Calculated properties

- gaseous LuMe3, name: trimethyllutetium: binary-encounter-Bethe (BEB) theory on G0W0 levels//ωB97X-D3(BJ) (remark: not checked against measurements) electron-impact TICS at 70 eV 15.7 Å², electron-impact TICS at 100 eV 15.2 Å², electron-impact TICS at 200 eV 12.3 Å², electron-impact TICS at 500 eV 7.63 Å², electron-impact TICS at 1000 eV 4.90 Å²
- cleavage of hydrogen from surface-bound CH₃CHCH, with CH₂CHCH and H both staying adsorbed, on Mo₅Si₃(110) terminated by silicon: harmonic transition-state theory on rev-vdW-DF2 (remark: this method missed its lab check on barriers; a much lower path may exist) log₁₀ of the forward rate constant kf (s⁻¹) at 200 °C 1.1, log₁₀ of the forward rate constant kf (s⁻¹) at 300 °C 3.0, log₁₀ of the forward rate constant kf (s⁻¹) at 400 °C 4.4, log₁₀(k_−1/s⁻¹), reverse step, per site with θ = 1 for each reacting adsorbate, T = 300 °C 2.6
- RuAl [Pm3̄m], iodine trapped by the ruthenium vacancy, I next to 7 Ru and 7 Al, one Al atom moved from its own site to a site of Ru, including the vacancy's formation, I taken from I2 gas, removed Ru referred to the pure element: PBEsol on rescaled r2SCAN geometries (remark: not checked against measurements) E_sol (no ZPE) 3.33 eV, solution energy including r2SCAN zero-point energy 3.36 eV
- normal Si-O bond in the near-interface region of SiO₂ on GaN(11̄00), 1.3 Å into the amorphous SiO2 from interface 1, total charge 0, reaction: among the atoms of Si-O + a free H atom, a step that forms O-H: r2SCAN + transition-state theory with a kT/h prefactor (remark: one path at one site in one model; a more direct path may be much lower; not checked against measurements) log10(k_forward [s⁻¹]), ZPE included, at 125 °C 1.2, log10(k_forward [s⁻¹]), ZPE included, at 400 °C 6.2
- Ta_Si substitutional defect at the (112) symmetric [11̄0]-tilt grain boundary in C11b WSi₂, substituting on the most open Si site, one solute atom per 0.82 nm²: DFT-r2SCAN (remark: not checked against measurements) energy change on moving the solute from a substitutional site in bulk WSi₂ to the segregation site -0.85 eV
- hydroxyl-covered monoclinic HfO₂(1̄11) with OH densities of 2.3 nm⁻² (terminal) and 2.3 nm⁻² (bridging), surface O atom (bonded to H and Hf, and to Hf of the adsorbate; 0.2 Å above the adsorbate-free surface's top heavy atom) beside intact adsorbed Hf(OtBu)4, coverage 0.57 per nm²: PBEsol ΔSCF on r2SCAN+rVV10 geometries (remark: its lab check passed, but had no case like this) binding energy Eb of the oxygen 1s level with respect to the vacuum level of the surface without adsorbates (calibrated to one measured line) 536.78 eV, ΔBE(O 1s) vs. the substrate peak 1.43 eV
- α-cristobalite SiO₂(101) slab bearing 4.9 single silanols (≡Si-OH) per square nanometer of surface, band of the O-H stretch of hydrogen-bonded OH bonded to Si (one mode per cell) at the reacting site after the step O-SiMe3* + WF6 → O-WF5* + SiMe3F (earlier: SiMe3(NMe2) binds at O-H and loses NMe2 as HNMe2), 1.6 nm² cell: r2SCAN+rVV10 (remark: such values missed their lab check in r2SCAN+rVV10; the product may have lower forms) vibrational frequency in the harmonic approximation 3784 cm⁻¹, harmonic frequency with H replaced by D 2756 cm⁻¹
- wurtzite ZnS containing 33.3 at.% cadmium relative to total cations, stress-free, one quasi-random Zn32Cd16S48 cell, single domain: DFT-r2SCAN (remark: not checked against measurements) d33 3.8 pm/V, d31 -2.2 pm/V, d15 -6.3 pm/V, effective piezoelectric coefficient d33,f of a clamped film along c 2.22 pm/V
- PtAl [P2₁3], free-standing wire, 1.18 nm across and running along [111],, 64 atoms per repeat, as Al32Pt32, 300 K, current along the wire: DFT-r2SCAN (remark: not checked against measurements) conductance in the ballistic limit (Fermi energy shifted by -0.1 eV) 3.35 G₀
- Ir(111) with a (2×2) O adlayer at quarter-monolayer coverage in fcc hollows, band of the skeletal bend at CH bonded to two C and Pt (mixed with the skeletal bend at C bonded to three C and Pt; one mode per cell) at the reacting site after the step Pt(MeCp)Me3 → C9H15Pt* + H* (Pt(MeCp)Me3 dissociates at a C-H bond of the ring's methyl), 1.0 nm² cell: DFT-PBEsol (remark: not checked against measurements; the product may have lower forms) integrated IR absorption intensity per cell, polarised along the surface normal 3.4 km/mol
- missing N atom near the interface of an Al₂SiO₅ film on GaN(0001), 1.5 Å into the GaN from interface 1, the Ga face, (0001), of GaN against Al2SiO5, at a site bonded to 4 Ga: DFT-r2SCAN (remark: one site in one model; shallow levels aren't counted; the defect moves or rebonds away from this site; includes a wider rearrangement of the stack) equilibrium charge state with EF = E_VBM of GaN 3 e, lowest-energy charge state with the Fermi level at the GaN CBM 1 e
- clean amorphous InGaZnO₄, F atom (in a molecule with no bond to the surface; bonded to C; one of 8 alike) of intact adsorbed octafluorocyclobutane, coverage 0.86 per nm²: PBEsol ΔSCF on r2SCAN+rVV10 geometries (remark: not checked against measurements; one small patch, and a learned potential made the glass) F 1s core-electron binding energy shift (ΔCEBE) relative to F bound to C in an isolated C₄F₈ molecule -0.85 eV
- Al₃Sc [Pm3̄m], isolated 1.3 nm thick (110) slab, 9 atomic layers, both faces Al-terminated, with 4.2 N atoms/nm² adsorbed in an ordered layer on the top face: RPBE on rescaled r2SCAN geometries (remark: this method missed its lab check on elements' work functions) average work function of the top and bottom surfaces 4.07 eV
- wurtzite AlN [P63mc], Hf on Al's site next to interstitial N, in its lowest form at each charge: DD-r2SCAN (remark: not checked against measurements) relaxation volume of the defect with charge -2, electron chemical potential at the VBM 17.3 Å³, defect relaxation volume in charge state -2 at EF = E_CBM 3.2 Å³, sensitivity of the defect formation energy to biaxial tensile strain in the (001) plane, charge state -2, electron chemical potential at the VBM -692 meV/%, rate of change of the formation energy with uniaxial-stress tensile strain along [100], q = -2, Fermi energy at the valence band edge, lowest value over orientations -270 meV/%, maximum strain derivative of the defect formation energy over orientations, uniaxial tension along [100], charge state -2, Fermi level at the VBM -198 meV/%
- the reactant complex of the gas-phase abstraction Rh(EtCp)(chd) + H → Rh(cyclo[CH2CHCHCHCHCH])(EtCp) + H2, doublet; chd: 1,3-cyclohexadiene: ωB97X-D3(BJ) ΔS with respect to the free reactants at 298 K and 1 bar -91.3 J/(mol K), rhodium–hydrogen interatomic distance for the additional bond joining the reactants 1.56 Å, Mayer bond order of the additional Rh–H bond between the two reactants 0.87, q_Hirshfeld (first reactant fragment) 0.10 e, Nα − Nβ on the first reactant fragment 0.98
- anatase TiO₂ (I41/amd) with a 3.12% Cl fraction on the O sublattice (1.8×10²¹ cm⁻³), periodic array of neutral dopants, at the undoped r2SCAN lattice, site symmetry m, no spin-orbit coupling: TASK on r2SCAN geometries (remark: not checked against measurements) Fermi-surface band velocity as a fraction of the undoped band's, corrected for folding by the dopant superlattice 0.84, Fermi-surface spectral weight of the unfolded band 86 %, Cl character of the band at the Fermi surface 0.2 %, site-projected band weight at the Fermi surface (replaced atom, before doping) 0.1 %
- HfZrO4 [Pc], Fe on Hf's site, net spin 4 μB at charge +2 and 5 μB at charge +1, in a metastable form at charge +2: DFT-HSE06 (remark: the same atoms are lower as another defect; may be a broken-symmetry spin state; the spin is unsure; the host itself traps this carrier about as well) trap level Et − Ev (2+/+) 0.37 eV, trap depth Ec − Et (2+/+) 5.25 eV
- Ni/Si-terminated NiSi(010) with C at the transition state for inward diffusion, axes b < a < c, 1.7 C atoms/nm², between its most stable site up to 2.15 Å deep and that 2.15 to 4.3 Å deep: rev-vdW-DF2 (remark: the saddle leads to a state with a displaced host atom) largest host-lattice atomic displacement u_max 1.52 Å, host-lattice strain energy 1.79 eV
- initially clean GaAs(110) with 4.4 adsorbed HCl molecules per nm², 1.35 nm² cell: r2SCAN+rVV10 (remark: this method missed its lab check on level shifts) HOMO level of the slab's upper half relative to vacuum -6.23 eV, lowest unoccupied eigenvalue of the upper half of the slab, aligned to the vacuum level -4.63 eV
- monoclinic ZrO₂, space group P21/c, doped with lanthanum (6.25% of cation sites) and containing 1.56% compensating oxygen vacancies, clamped to the polar phase's (001) plane at 0% biaxial strain, in its own lowest orientation, one quasi-random Zr30La2O63 cell: DFT-r2SCAN (remark: not checked against measurements) energy relative to the polar orthorhombic Pca2_1 film -18.3 meV per formula unit
- Gd-substituted polar orthorhombic ZrO₂ with Gd on 12.5% of cation sites and 3.12% of the O sites vacant to compensate it, (001) film at +2% biaxial strain, one quasi-random Zr28Gd4O62 cell, single domain, axis 1 the long one and 3 along the polarization as counted from fluorite: DFT-PBEsol (remark: not checked against measurements; a more distorted form of the stress-free polar phase is lower) e33 -1.75 C/m², e31 -1.85 C/m², e32 -1.47 C/m², e15 -0.28 C/m², e24 0.62 C/m²
- oxygen-vacancy–hydrogen complex near the interface of a-Al₂O₃-capped β-Ga₂O₃(2̄01), 6.0 Å into the β-Ga2O3 from interface 1: DFT-r2SCAN (remark: one site in one model; shallow levels aren't counted; the passivant doesn't stay bonded at the defect; its depth differs with its charge) stable charge state at EF = VBM of β-Ga₂O₃ 3 e, stable charge with the Fermi level at the CBM of β-Ga₂O₃ 1 e
- NbP [I4₁md], free-standing wire, 1.71 nm across and running along [100],, 48 atoms per repeat, as Nb24P24: PBEsol on rescaled r2SCAN geometries (remark: another spin state competes) max. site magnetic moment 0.40 Bohr magnetons, algebraically smallest magnetic moment on any atom (largest moment defined as positive) -0.13 Bohr magnetons, sum of local magnetic moments per 48-atom cell 1.27 Bohr magnetons
- CH3O adsorbed on Ru(0001) precovered with 1.3 (Cp) per nm², 1.59 nm² cell: RPBE//rev-vdW-DF2 (remark: the same calculation in rev-vdW-DF2 missed its lab check on clean surfaces) E_form (ref. CH₄(g), H₂O(g), H₂(g)) 1.32 eV
- H-covered diamond (111) surface, neutral Al atom on C's site, 0.88 nm² cell: HSE06-D3(BJ)//r2SCAN+rVV10 (remark: r2SCAN+rVV10 missed its lab check; its electronic state is in doubt) energy change on moving the substituent from the eighth atomic layer to the outermost layer (negative if favourable) -3.28 eV, segregation energy from layer 8 to the first subsurface layer (negative if favourable) -1.48 eV, segregation energy from layer 8 to layer 3, negative if favorable -0.97 eV, E_seg(8→4) (negative = favourable) -0.10 eV, 8th-to-top-layer segregation energy including loss of the site's H as ½ H₂(g), negative if favoured -1.66 eV
- non-polar orthorhombic (Pbcn) Hf0.5Zr0.5O2 with Ba on 6.25% of the cation sites and Nb on 12.5% of the cation sites, stress-free, one quasi-random Hf13Zr13Nb4Ba2O64 cell: r2SCAN+rVV10 (remark: not checked against measurements) ΔE vs. Pca2_1 14.0 meV per formula unit
- O interstitial in 1:3:2 (In:Ga:Zn) amorphous In-Ga-Zn oxide, mean over sites: DFT-r2SCAN (remark: a learned potential made the glass; not checked against measurements; it may sooner change its charge at most sites; a lower hop is often missed) lowest single-hop barrier (charge 0, the O-O bond passes to another pair of O) 1.03 eV
- binding of neutral C₆H₉NO₆ to [TaO(OH)₃(H₂O)₂] in water yielding [Ta(C₆H₆NO₆)(OH)₂(H₂O)] and 3 H₂O, ligand, in any protonation state: nitrilotriacetate: ωB97M-V/SMD//B3LYP-D4 with no outer waters (remark: not checked against measurements, and ωB97M-V/SMD's mean absolute error on binding constants is 9.3 log units) base-10 logarithm of the equilibrium constant at 25 °C 16.9, standard molar Gibbs energy of reaction at 25 °C -96.3 kJ/mol
- unmodified titanium (0001), ordered monolayer of the thiol C6H6S (R-SH → RS* + ½ H2, R = phenyl), 3.37 molecules per nm², 1 per cell: rev-vdW-DF2 (remark: r2SCAN+rVV10's magnetism here may be an artefact; a ring has leant over, and binds through its carbons; without spin, though the layer may be magnetic) mean number of adsorbate–substrate bonds 8 per molecule, average distance from the adsorbate's C to the surface Ti atoms it is bonded to 2.29 Å, average distance from the adsorbate's S to the surface Ti atoms it is bonded to 2.49 Å
- Mo₃Al [Pm3̄n], rhenium substituting for aluminum, rich limits set by the pure elements or spontaneous vacancies, ignoring other compounds: optB86b-vdW on r2SCAN geometries (remark: not checked against measurements) Re impurity formation energy in the Mo-rich limit, referenced to bulk Re 0.62 eV, Re impurity formation energy in the Al-rich limit, referenced to bulk Re 1.53 eV
- CH₂CC* on Co/Si-terminated CoSi₂(110): rev-vdW-DF2 shortest adsorbate-to-substrate C–Si bond distance 1.83 Å, shortest adsorbate-to-substrate C–Co bond distance 2.06 Å, longest C-C bond length in the adsorbate 1.44 Å, C–H bond length in the adsorbate 1.10 Å
- hydroxylated α-Al₂O₃(11̄02) surface with 4.1 terminal and 4.1 bridging OH groups per nm², gain peak (mostly the O-H stretch of hydrogen-bonded OH bonded to three Al; the lower in wavenumber of 2 such) in the infrared difference spectrum (after less before, reacting groups only, field normal to the surface, 20 cm-1 line width) of the step O-H* + HfCl4 → O-HfCl3* + HCl, 1.2 nm² cell: r2SCAN+rVV10 (remark: not checked against measurements; the product may have lower forms) increase in infrared intensity per cell (equivalent single line of the same height) 120 km/mol